Calculated properties

We ran TM on a neutral vacant selenium site (VSe) (site 3 of 4) in Hf3Se4Te2 (P3m1) (36-atom cell) and found that its density of states within about 0.4 eV of the Fermi energy is 0.310 states/eV per atom.
We ran DFT-r2SCAN on a beryllium-for-tin substitution (BeSn) in IrSn2 (Fm-3m) (3.12% Be) and found that its density of states within about 0.4 eV of the Fermi energy is 0.449 states/eV per atom.
We ran rVV10 on MnGaGe (P4/nmm) and found that its density of states within about 0.4 eV of the Fermi energy is 0.529 states/eV per atom, its spin polarization around the Fermi energy is -42.40 % and its maximum site-projected spin moment is 1.707 μ_B. As measured, it has an ordered moment of 1.66 μB (Cu2Sb type, for Mn, M(I) site).
We ran DFT (LDA) on a tin-for-aluminum substitution (SnAl) (site 4 of 5) in TiCuAl5 (R3m) (1 in 20) and found that its density of states within about 0.4 eV of the Fermi energy is 0.592 states/eV per atom.